Computed values

HSE06-D3(BJ)//r2SCAN+rVV10 gives the reaction O-[C5H10F3Si]* + Hf(NMe2)4 → O-Hf(NMe2)3* + [C5H10F3Si]NMe2 (Hf(NMe2)4 = tetrakis(dimethylamido)hafnium) at a full inhibitor layer of (dimethylamino)dimethyl(3,3,3-trifluoropropyl)silane (bound by SiMe2(C2H4CF3)(NMe2) + H* → SiC5H10F3* + C2H7N; 1.7 per nm²) on amorphous HfO2 with 6.7 OH per nm² (1.19 nm² cell) (remark: not checked against measurements; one patch of a glass that a learned potential made; other bonds change too) a final-state energy with products adsorbed, relative to reactants at infinite separation of -0.72 eV and an E(separated products) − E(separated reactants) of -0.37 eV. rev-vdW-DF2//r2SCAN+rVV10 gives the reaction 2 PC8H18O3* → PC8H18O2* + PC8H17O3* + HO* at a full inhibitor layer of octylphosphonic acid (bound by OctPO3H2 → PC8H18O3* + ½ H2; 5.4 per nm²) on Cu(111) (clean surface) (1.48 nm² cell) (remark: r2SCAN+rVV10 missed its lab check on layers' densities and losses; other bonds change too; the products may lie far above their lowest places) a reaction energy to the adsorbed products of 2.17 eV. transition-state theory on r2SCAN+rVV10 gives HfCl4 adsorbed on a full inhibitor layer of 3-hexyne (bound by hexyne + H* → C6H11*; 3.1 per nm²), less one molecule per cell, on TiN(111) covered by a complete O layer continuing the N sublattice, with H on one third of the O atoms (1.62 nm² cell, gas at 10 Pa) (remark: not checked against measurements; with estimated vibrations) a log₁₀ of the equilibrium fractional surface coverage of the undissociated molecule at 250 °C, reactions excluded of -8.0. transition-state theory on HSE06-D3(BJ)//r2SCAN+rVV10 gives the reaction Cl* + RuO4 → RuO4Cl* (bound by one of its O in the place of that Cl) on α-cristobalite SiO2(101) with 4.9 Cl per nm² (1.63 nm² cell, gas at 10 Pa) (remark: r2SCAN+rVV10 missed its lab check on sticking probabilities) an Arrhenius activation energy of the reaction from the adsorbed state at 250 °C of 1.47 eV, a log10(k/s⁻¹) from the adsorbed state at 250 °C of -2.9, a log10(k_rev/s⁻¹) at 250 °C of 5.3 and a log10(forward TOF / s⁻¹) at 250 °C, without the back reaction of -10.7. optB88-vdW//r2SCAN+rVV10 predicts that the reaction ZrCp(NMe2)3 → C11H22N3Zr* + H* (by C-H scission; ZrCp(NMe2)3 = (cyclopentadienyl)tris(dimethylamido)zirconium) at a full inhibitor layer of aniline (bound by aniline → C6H6N* + ½ H2; 2.7 per nm²), less one molecule per cell, on W(110) (clean surface) (1.48 nm² cell) (remark: not checked against measurements) has an energy of the transition state with respect to the separated reactants of -0.66 eV, an energy barrier with respect to the adsorbed state of 0.76 eV, a shift of the transition-state energy by the inhibitor, inhibited less uninhibited surface, each at its best site of 2.15 eV and a final-state energy with products adsorbed, relative to reactants at infinite separation of -1.55 eV. transition-state theory on r2SCAN+rVV10 predicts that the reaction C7H18NSi* → CH2* + C6H16NSi* at a full inhibitor layer of (diethylamino)trimethylsilane (bound by SiMe3(NEt2) → SiC7H18N* + ½ H2; 1.9 per nm²) on Ru(0001) (clean surface) (1.57 nm² cell) (remark: this method missed its lab check on layers' densities and losses; faster ways of decomposing weren't searched; the product can fall back, so it assumes a further step that takes 1 s; the products may lie far above their lowest places; with estimated vibrations) has a log10 of net reaction events per site per second at 150 °C, disregarding competing reactions of 2.8, a log10 of net reaction events per site per second at 250 °C, disregarding competing reactions of 2.2, a log10 of net reaction events per site per second at 350 °C, disregarding competing reactions of 1.7 and a log10 of net reaction events per site per second at 450 °C, disregarding competing reactions of 1.4.